First-principles data

BGGS (#1) by DFT (r2SCAN) => nearest neighbours (Ge–S) 2.21 Å, nearest neighbours (Ga–S) 2.25 Å, nearest neighbours (Ba–S) 3.43 Å
KLu3F10 (#186) by DFT (r2SCAN) => nearest neighbours (Lu–F) 2.16 Å, nearest neighbours (K–F) 2.69 Å
wurtzite BeS (P63mc) by DFT (r2SCAN) => nearest neighbours (Be–S) 2.11 Å
Ba4InNbO8 (#65) by DFT (r2SCAN) => nearest neighbours (Nb–O) 1.98 Å, nearest neighbours (In–O) 2.15 Å, nearest neighbours (Ba–O) 2.57 Å
alpha-platinum dioxide (#164) by r²SCAN+rVV10 => nearest neighbours (Pt–O) 2.03 Å
Sn3(BF4)F5 (#14) by r²SCAN+rVV10 => nearest neighbours (B–F) 1.38 Å, nearest neighbours (Sn–F) 2.07 Å
ZnWN2 (#194) by DFT (r2SCAN) => nearest neighbours (W–N) 2.12 Å, nearest neighbours (Zn–N) 2.18 Å
LiBiO2 (#72) by r²SCAN+rVV10 => nearest neighbours (Li–O) 1.96 Å, nearest neighbours (Bi–O) 2.04 Å
BaHf2O5 (C2/m) by DFT (r2SCAN) => nearest neighbours (Hf–O) 1.93 Å, nearest neighbours (Ba–O) 2.66 Å
stannite copper magnesium tin selenide by DFT (r2SCAN) => nearest neighbours (Cu–Se) 2.42 Å, nearest neighbours (Mg–Se) 2.58 Å, nearest neighbours (Sn–Se) 2.58 Å
lead(II) arsenate (#14) by DFT (r2SCAN) => nearest neighbours (As–O) 1.68 Å, nearest neighbours (Pb–O) 2.37 Å
Rb2NaAl6F21 (#5) by DFT (r2SCAN) => nearest neighbours (Al–F) 1.74 Å, nearest neighbours (Na–F) 2.27 Å, nearest neighbours (Rb–F) 2.85 Å
NaPrTiO4 (P4/nmm) by DFT (r2SCAN) => nearest neighbours (Ti–O) 1.74 Å, nearest neighbours (Na–O) 2.28 Å, nearest neighbours (Pr–O) 2.37 Å
Y2CuB4O10 (#14) by DFT (r2SCAN) => nearest neighbours (B–O) 1.41 Å, nearest neighbours (Cu–O) 1.93 Å, nearest neighbours (Y–O) 2.21 Å
LiCeO2 (#14) by r²SCAN+U => nearest neighbours (Li–O) 1.91 Å, nearest neighbours (Ce–O) 2.39 Å
BaLa2Sc2O7 (#136) by DFT (r2SCAN) => nearest neighbours (Sc–O) 2.06 Å, nearest neighbours (La–O) 2.33 Å, nearest neighbours (Ba–O) 2.78 Å